Simulation summary

We ran HSE06 on SnSi3O8 (P2/m) and found that its calculated smallest valence-to-conduction band gap at the same k-point is 5.128 eV.
We ran PBEsol on Ga2AsSb (P3m1) (under uniaxial strain of +2.4% in the [11-20] direction) (remark: without LO-TO splitting) and found that its ω_max(Γ) is 250 1/cm.
When HfTiO4 (P21/m) (on the lattice of HfSnO4) is calculated with HSE06, the calculated smallest valence-to-conduction band gap at the same k-point is 4.506 eV.
We ran HSE12s on Zr3TeSe5 (P31m) and found that its calculated electronic band gap is 0.77 eV.
When SrNiSeO6 (P312) is calculated with PBEsol (remark: without LO-TO splitting), the ω_max(Γ) is 699 1/cm.
When Mg5ZnO6 (P2/m) is calculated with mBJ, the calculated smallest valence-to-conduction band gap at the same k-point is 5.692 eV.
When RuGa2 (P4/mmm) is calculated with HSE06, the average volume per atom is 16.7 A^3/atom.
We ran PET-MAD-S 1.6 (machine-learned potential) on Li2GeSSe2 (Imm2) and found that its average volume per atom is 22.3 A^3/atom.